## clean m-HfO2(-111), C atom (bonded to O and Mo; one of 5 alike) of intact adsorbed Mo(CO)6, adsorbate coverage of 0.76 per nm²
PBEsol ΔSCF on r2SCAN+rVV10 geometries results
remark: its lab check passed, but had no case like this
EB(C 1s) (adsorbate-free surface E_vac = 0, calibrated to one experimental line): 291.90 eV

## D022-TiGa3 (I4/mmm), r2SCAN structure
DFT-PBEsol results
average Fermi velocity: 6.27 ×10⁵ m/s

## beta-Ga2O3 (C2/m), Be on Ga's site next to interstitial H, charge 0, at a 4-fold site of Ga, Cs symmetry, local vibrational mode: the highest of 3, mainly a stretch of O-H
RPBE at r2SCAN's lattice results
harmonic wavenumber ν̃: 3587 cm-1

## the reaction Ti(N(CH3)2)2(CH3)Cl* → Ti(N(CH3)2)2Cl* + CH3* on Al-terminated γ-TiAl(110)
optB88-vdW//rev-vdW-DF2 results
remark: the same calculation in rev-vdW-DF2 missed its lab check
ETS − EIS, with the adsorbed reactant as initial state: 0.55 eV

## loss of one H atom from adsorbed CHNH2 to the Ru(10-11) surface, leaving CHNH* and H*
harmonic transition-state theory on optB88-vdW//rev-vdW-DF2 results
remark: the same calculation in rev-vdW-DF2 missed its lab check on barriers
log10(kf/s⁻¹) at 200 °C: 7.0
log10(kf/s⁻¹) at 300 °C: 8.0
log10(kf/s⁻¹) at 400 °C: 8.8
common logarithm of the rate constant of the back reaction in s⁻¹ per site, at 300 °C and unit coverages: 0.4

## Al(acac)Cl2* on Al/Rh-terminated RhAl(110), acac: acetylacetonate
rev-vdW-DF2 results
minimum Al-Al bond length between adsorbate and surface: 3.15 angstrom
shortest C–Rh bond length between adsorbate and surface: 2.17 angstrom
shortest O–Al bond length between adsorbate and surface: 1.91 angstrom
shortest Cl–Rh bond length between adsorbate and surface: 2.63 angstrom
longest carbon-carbon bond length in the adsorbate: 1.52 angstrom
maximum Al–O bond distance in the adsorbate: 1.81 angstrom

## clean Cu(111), reaction C4H9S* → C4H8 + SH* at a full inhibitor layer of butanethiol (bound by BuSH → C4H9S* + ½ H2; 6.1 per nm²), supercell area of 1.48 nm²
optB88-vdW//r2SCAN+rVV10 results
remark: r2SCAN+rVV10 missed its lab check on layers' densities and losses; a higher saddle may lie on the way; its electronic state is in doubt
activation barrier: 2.09 eV

## CH3CHNCH3/θ-CuAl2(001) (Al-terminated)
RPBE//rev-vdW-DF2 results
remark: the same calculation in rev-vdW-DF2 missed its lab check
adsorbate binding energy (negative = attractive): -1.15 eV
E_form (ref. CH4(g), NH3(g), H2(g)): 2.65 eV

## normal-density amorphous SiO2 prepared by bond switching with a single Al interstitial, most stable site in each amorphous cell, cell-averaged
DFT-r2SCAN results
remark: not checked against measurements; the glass is a bond-switching model
ε(3+/1+) − Ev: 1.69 eV
ε(1+/0) − Ev: 3.88 eV

## initially clean α-Al2O3(0001) surface after adsorption of 5.1 HCl molecules per nm², removal of one surface atom as AlCl3(g), cell area 1.37 nm²
rev-vdW-DF2//r2SCAN+rVV10 results
remark: not checked against measurements; an upper bound
minimum removal energy over the sites sampled, any ligands coming from the surface: 5.81 eV

## Hf0.5Zr0.5O2:(Sc,Nb) in the polar Pca2₁ phase, on 12.5% and 12.5% of cation sites respectively, at zero stress, single quasirandom Hf12Zr12Sc4Nb4O64 supercell without domain walls, tensor axes: 1 long axis, 3 along P (P = 0 in fluorite)
DFT (LDA) results
remark: not checked against measurements
piezoelectric stress constant e33: -1.61 C/m²
piezoelectric stress constant e31: -1.56 C/m²
piezoelectric stress constant e32: -1.65 C/m²
piezoelectric stress constant e15: -0.27 C/m²
piezoelectric stress constant e24: 0.75 C/m²

## N2 adsorbed on OH-terminated amorphous SiO2 (4.1 OH nm⁻²), molecular adsorption, coverage 0.69 nm⁻²
r2SCAN+rVV10 results
remark: one small patch, and a learned potential made the glass; the surface is metastable, as it has a lower form
shortest H-bond distance r(H···N), surface O-H donor: 2.13 angstrom
largest Δr(N–N) upon adsorption: 0.000 angstrom

## Si(100)-2×1 covered by OH and H (one each per dimer), same-side OH arrangement along the dimer row, reaction O-H* + GaMe3 → O-GaMe2* + CH4 (first ligand exchange), surface supercell of 1.18 nm²
r2SCAN+rVV10 results
remark: not checked against measurements
E_ads before reaction (negative = bound): -0.90 eV
overall reaction energy, from separated reactants to separated products: -1.68 eV
pre-desorption reaction energy, from separated reactants to adsorbed products: -1.56 eV

## single Rh adatom on Cu_1ML/Rh(111) (pseudomorphic)
transition-state theory on PBEsol results
remark: not checked against measurements; the added element's arrangement is assumed; the prefactor is assumed, and may be tenfold off
rate constant kex(25 °C) per path for exchange with a surface atom: 2.9e+10 s⁻¹
rate constant kex(100 °C) per path for exchange with a surface atom: 7.3e+10 s⁻¹

## Ag_3 on clean β-Si3N4(0001), lowest-lying isomer found, unreacted with the support
r2SCAN+rVV10 results
remark: this method missed its lab check; the surface is metastable, as it has a lower form; the flat form isn't level
energy released per atom when isolated adatoms aggregate into the cluster (positive if exothermic): 0.14 eV
adatom detachment energy (one atom, final state an isolated adatom): 0.26 eV
E_f/atom, referenced to the bulk metal: 0.52 eV
energy released per atom on forming the adsorbed cluster from free gas-phase atoms (positive if exothermic): 2.65 eV

## gas-phase dissociation RhCp(CO)(N2)⁺ → Rh(CO)(N2) + Cp⁺
ωB97M-V//ωB97X-D3(BJ) results
remark: not checked against measurements
D(0 K): 4.51 eV

## Al(CH3CH(CH2)CH3)3Cl adsorbed on the Al-terminated Al3Ta(110) surface
r2SCAN+rVV10//rev-vdW-DF2 results
remark: the same calculation in rev-vdW-DF2 missed its lab check
formation energy referenced to solid Al and gas-phase CH4, HCl and H2: 5.72 eV

## pseudomorphic Si0.75Ge0.25(001)-2×1 on the Si lattice (−1.0% strain), with co-adsorbed H on sites surrounding the reaction site, reaction Cl* + H* → HCl(g) (recombinative desorption) at neighbouring atoms of two dimers in one row (Si-Cl and Si-H), surface supercell of 2.36 nm²
r2SCAN+rVV10 results
remark: one random arrangement of the alloy
ZPE correction to the reaction energy, with separated products as the final state: -0.08 eV

## LaZn2Al2 (I4/mmm), r2SCAN structure
DFT-HSE06 results
ballistic-limit conductance per cross-sectional area, current crossing the (001) plane: 0.350 ×10¹⁵ S/m²
ballistic-limit conductance per cross-sectional area, current crossing the (100) plane: 0.471 ×10¹⁵ S/m²
ballistic-limit conductance per cross-sectional area, current crossing the (110) plane: 0.438 ×10¹⁵ S/m²
ballistic-limit conductance per cross-sectional area, current crossing the (101) plane: 0.463 ×10¹⁵ S/m²
ballistic-limit conductance per cross-sectional area, current crossing the (111) plane: 0.435 ×10¹⁵ S/m²

## Ge(100)-(2×1), with one OH and one H on each dimer, and every OH on the same side of the row, band of the O-H stretch of OH bonded to Ge (3 modes per cell) at the reacting site before the step O-H* + Hf(NEtMe)4 → O-Hf(NEtMe)3* + HNEtMe, 1.3 nm² cell
DFT-PBEsol results
remark: not checked against measurements; rough, from few k-points
infrared intensity per cell, sum of the two in-plane polarizations: 120 km/mol

## fluorosilicate glass (SiOF) with 7% F (modelled as Si36F8O68), one N2 molecule, at one cell's bottleneck, in a ring of 8 Si and 8 O atoms, centred 2.42 Å from the nearest atom of the undisturbed glass, closest contact N to O 2.73 Å
rev-vdW-DF2 on r2SCAN+rVV10 geometries results
remark: not checked against measurements; the glass is a bond-switching model
energy barrier for permeation from the gas phase to the highest saddle point on the most favourable path through the glass: 0.40 eV
diffusion barrier (highest point on the lowest-barrier path through the glass, relative to the lowest-energy site): 0.65 eV

## the aqueous oxidation of the Si-Si bond of Si(SiH3)2(OH)-SiH3 (a cluster model of silicon) by peracetic acid with HF, 3 further explicit waters, etchant at 1 mol/L, its parts already together, multistep oxidation
PBE0-D3(BJ)/SMD//B3LYP-D4 results
remark: this method missed its lab check
Gibbs free energy of the reactant complex relative to the separated reactants at 25 °C: 17.4 kJ/mol
Gibbs free energy of the first transition state (Si-O bond formation and H transfer) relative to the separated reactants at 25 °C: 84.1 kJ/mol
Gibbs energy of the addition intermediate at 25 °C measured from the isolated reactants: 72.8 kJ/mol
G_rel of TS2 (Si–O formation, Si–Si and O–O scission, 25 °C, zero at isolated reactants): 75.8 kJ/mol
relative Gibbs energy of the post-reaction complex (25 °C, separated reactants as zero): -481.0 kJ/mol

## gas-phase ion-pair process e⁻ + SiF3(NCO) → SiF3⁺ + NCO⁻ + e⁻
ωB97M-V//ωB97X-D3(BJ) results
remark: not checked against measurements
thermochemical onset at 0 K: 11.04 eV

## Hf0.5Zr0.5O2:(Gd,Nb) in the polar Pca2₁ phase, on 12.5% and 12.5% of cation sites respectively, zero stress, single Hf12Zr12Gd4Nb4O64 SQS, homogeneous polarization switching via the tetragonal phase
r2SCAN+rVV10 results
remark: not checked against measurements
ferroelectric switching barrier: 28.1 meV per formula unit
energy of the switched state referenced to the as-built state, dopants staying on the same sites: -5.7 meV per formula unit
spontaneous polarization Ps (half the switched charge along c): 52.6 μC/cm²